Computed values

Formula & Symmetry & Case & Functional & Calculated largest E$_{g}$ near the Fermi energy [eV] & Calculated energy gap between occupied and unoccupied states [eV] & Total spin moment per cell [μB] & Highest spin moment of any atom [μB] \\
\hline
Zn4S2SeTe & I-4 & Sb substituting for Se, 1 in 5 & DFT-HSE06 & 1.295 & 0.820 & 1 & 0.272 \\